Compound  Symmetry  Case  Functional  Remark  Result
LaSc2ZnN  P4/mmm  -  PBEsol+U+D3(BJ)  -  elastic constant C33 216.1 GPa; elastic constant C44 44.27 GPa; Poisson's ratio (Hill average) 0.258; longitudinal speed of sound in a polycrystal 5.604 km/s; transverse speed of sound in a polycrystal 3.199 km/s; elastic Debye temperature 398.4 K
rhombohedral InAlS2  R-3m, #166  -  DFT (r2SCAN)  -  formation energy -0.87 eV per atom
cubic Mo2CoGe  F-43m, #216  -  DFT-PBEsol  -  density 9.784 g/cm³; mean distance to the nearest neighbour 2.612 Å; lattice constant a 6.033 Å; mean distance from the Mo site to its 8 nearest neighbours 2.612 Å
hexagonal YRh3B2  P6/mmm, #191  -  v2-sregTM  -  density of states within about 0.2 eV of the Fermi level 0.406 states/eV per atom
monoclinic Pb3Sn2CdS6  C2/m, #12  -  DFT (r2SCAN)  -  mean electron effective mass 0.16 electron masses
cubic TiCoBi  F-43m, #216  in the unit cell of TiCoSb  DFT-PBEsol  -  mean distance to the nearest neighbour 2.519 Å; mean distance from the Bi site to its 4 nearest neighbours 2.519 Å
hexagonal Be2Hf  P6/mmm, #191  uniaxially strained by +2.25% along [11-20]  LAK  -  volume 13.5 Å³ per atom
tetragonal Tl8Al  I4/mmm, #139  -  DFT (r2SCAN)  without LO-TO splitting  highest zone-center phonon frequency 95 cm⁻¹
tetragonal MgNi4Zn3  P4/mmm, #123  -  DFT (r2SCAN)  -  volume 12.0 Å³ per atom
hexagonal MnFeGe  P6_3/mmc, #194  under an applied pressure of 6 GPa  OFR2  -  density of states within about 0.2 eV of the Fermi level 0.593 states/eV per atom; spin polarisation near the Fermi level -2.78 %; largest spin moment on one atom 2.422 μB
orthorhombic Ru2BC3  Fmm2, #42  -  DFT-PBEsol  -  formation energy 0.39 eV per atom
hexagonal FeCo4Pt  P6/mmm, #191  -  EAM (force field)  -  shear modulus (Hill average) 62.76 GPa; Young's modulus (Hill average) 171.1 GPa; elastic constant C11 342.1 GPa; elastic constant C12 183.9 GPa; elastic constant C13 112.5 GPa; elastic constant C33 379.4 GPa
trigonal Mn2Co3Sn  P-3m1, #164  in the unit cell of Mn2Co3Ge  DFT (r2SCAN)  -  net magnetic moment 1.50 μB per atom
trigonal Ga4AlBAs6  P3m1, #156  +2% (11-20) biaxial strain  DFT (r2SCAN)  -  volume 21.9 Å³ per atom
tetragonal FeIr2Ga3  P4/mmm, #123  -  hybrid DFT (HSE06)  without LO-TO splitting  highest zone-center phonon frequency 282 cm⁻¹
orthorhombic Ru2Rh4CoCu  C222, #21  -  hybrid DFT (HSE06)  doubtful  formation energy 0.05 eV per atom